Computed values

Within r2SCAN, the LiSiBO4(110) surface (Pc, No. 7) is found to have an E_surf of 1.07 J m⁻².

Ni2MnO6 (P-31m, No. 162) was studied in r2SCAN+U+rVV10, where its magnetic moment equals 0.33 μ_B/atom.

Within r2SCAN+U, Cu3FeRh4O9 (P-6m2, No. 187) is found to have an E(trial's own order) − E(lowest order found, collinear or not) of 25.0 meV per magnetic atom, an energy gain of noncollinear order at fixed geometry of 25.2 meV per magnetic atom, an angle between the nearest non-collinear spins of 120 deg, an energy lowering from the most stable collinear to a non-collinear spin structure of 21.5 meV per magnetic atom, an energy lowering from the most stable planar or collinear to a non-coplanar spin structure of 0.0 meV per magnetic atom and a magnetization allowing for noncollinear spins of 0.00 T.

Sr2MgOsO6 (I4/m, No. 87) was studied in HSE06, where its magnetic moment equals 0.00 μ_B/atom.

Mg19Al2V6O28 (R3, No. 146) was studied in r2SCAN+U, where its site magnetic moment (max.) equals 2.18 μ_B, its magnetic polarization J equals 0.00 T and its lowest energy among non-FM spin configurations, referenced to FM equals -246 meV per magnetic atom.

Within r2SCAN, Sr2Lu2O5 (Pnma, No. 62) is found to have a formation energy of -3.40 eV/atom.

Within PBEsol, TiNbAsSe (Pmc21, No. 26) is found to have a formation energy of -0.91 eV/atom.

thallium orthosilicate (Tl4SiO4) (P213, No. 198) was studied in HSE06 under pressure (with r2SCAN's cells and pressures), where its volume deformation potential a_V of the smallest direct HSE06 gap equals 0.89 eV.

Within BEEF-vdW, LiPt2H6 (Fm-3m, No. 225) (compare: mixture) is found to have an energy of formation ΔE_f at the BEEF-vdW level of -0.083 eV/atom, a BEEF-vdW ensemble standard deviation of the formation energy of 0.100 eV/atom, an ensemble uncertainty of the reaction energy for formation from the competing phases of 66 meV atom⁻¹ and a share of ensemble functionals that energetically favor it over the mixture of competing phases of 12 %.

Within r2SCAN, PtHfTeSe6 (P3m1, No. 156) is found to have a formation energy of -0.65 eV/atom.

Sc2Ag3Sb3 (P4mm, No. 99) was studied in r2SCAN+rVV10, where its mean atomic volume equals 22.6 Å³ per atom.

GeTeSe (I212121) was studied in r2SCAN+rVV10, where its mean atomic volume equals 30.7 Å³ per atom.

Within r2SCAN, CoNi2Ge2 (Cmcm, No. 63) is found to have a formation energy of -0.15 eV/atom.

Bi2CoAlO6 (R3) was studied in r2SCAN+rVV10, where its mean atomic volume equals 10.9 Å³ per atom.

Ga5RuO4 (P4/mmm, No. 123) was studied in r2SCAN, where its formation energy equals -1.13 eV/atom.

Within r2SCAN, Nd2Tb4O9 (C2/m, No. 12) is found to have a mean atomic volume of 14.6 Å³ per atom.